Calculated properties

An O atom (bonded to 2 In, 1 Ga and 1 Zn; 2.91 Å from the defect) at an O vacancy holding one H (charge -1; as H on metal; the missing O was bonded to 1 In, 1 Ga and 1 Zn; nearest metals Zn at 1.5 Å, Ga at 1.6 Å, In at 2.4 Å, Ga at 3.1 Å and Zn at 3.3 Å) in amorphous InGaZnO_x (In/Ga/Zn molar ratio 1/3/2) was studied in r2SCAN (remark: not checked against measurements; a learned potential made the glass; the structure isn't a minimum in HSE06; metals trap two of the electrons, and in HSE06 such forms are almost never as stable as charge +1; without the cell's charged background, about 0.2 eV higher per unit of positive charge; with the core hole its sign may differ), where its initial-state O 1s core-level binding energy shift relative to the O average in the defect-free film equals 0.23 eV and its defect-induced initial-state shift in the O 1s binding energy of the same atom equals 0.10 eV. an isolated slab of 9 cation layers cleaved from bulk rutile GeO2 (P42/mnm) along the (001) plane (uncovered surfaces) was studied in r2SCAN+rVV10 (remark: not checked against measurements), where its effective coordination number in cation layer 1 from the surface, averaged over both faces equals 4.0, its effective coordination number in cation layer 2 from the surface, averaged over both faces equals 5.8, its effective coordination number in cation layer 3 from the surface, averaged over both faces equals 5.9, its effective coordination number in cation layer 4 from the surface, averaged over both faces equals 6.0 and its effective coordination number in cation layer 5 from the surface, averaged over both faces equals 6.0.